Calculated properties

* In8P5As3 (Cm), Pb substituting for In (site 5 of 6), 1 in 16: PET-OMat-S (machine-learned potential) ΔE_sub 1.00 eV
* KICl₂ (C2/c, monoclinic), (001) facet, 17.3 Å slab: r²SCAN+D3(BJ)-ATM+SOC valence band maximum below the vacuum level 6.52 eV
* HgO (P3₂21, trigonal), germanium-on-mercury substitution (GeHg), 1 of 12 replaced: hybrid DFT (HSE06) theoretical widest DOS gap near the Fermi level E_F 0.817 eV, theoretical highest occupied to lowest unoccupied eigenvalue gap 0.000 eV [experiment: undoped HgO (Pnma): band gap 2.2 eV]
* VSn₂ (P6₂22, hexagonal), (0001) facet, 7.3 Å slab: DFT (PBEsol) E_vac − E_F 4.29 eV
* Pd₂AgGa, (110) slab, ~8 Å thick: DFT-LDA E_vac − E_F 4.97 eV
* MgCdZn8Te10 (P1), neutral Te vacancy (site 7 of 10), 40-atom cell, from the pure elements: DFT (PBEsol) formation energy E_f 3.03 eV
* Na₂AgPbCl₆ (R3, rhombohedral), neutral silver antisite on the sodium site (AgNa) (site 2 of 2), simulation box of 30 atoms: DFT (PBEsol) density of states N(E) averaged over approximately E_F ± 0.4 eV 0.362 states/eV per atom
* Y4ZnAl3 (P4/mmm), (110) surface, 12.4 Å film: DFT-LDA theoretical E_g 0.00 eV
* RbAuSeS₂ (C2/c, monoclinic), (100) facet, 9.1 Å slab: DFT (r2SCAN) (remark: doubtful: the cells may differ in a second way, such as a distortion that only some of them made, so their differences needn't come from the stated change) γ_surf 0.20 J/m²
* SrRh2Zn2 (I4/mmm), (100) surface, 6.4 Å film: DFT (r2SCAN) mean nearest-neighbor separation 2.592 Å, slab thickness d between the centres of the outermost atoms 4.301 Å, minimum interatomic distance 2.433 Å
* Ag₂ZnSiO₄ (I4̄, tetragonal), (100) facet, 4.9 Å slab: hybrid DFT (HSE06) electron affinity 3.20 eV
* Na₃LuCl₆ (R3̄, rhombohedral), (112̄0) facet, 14.0 Å slab: hybrid DFT (HSE06) theoretical direct gap E_g,dir 5.972 eV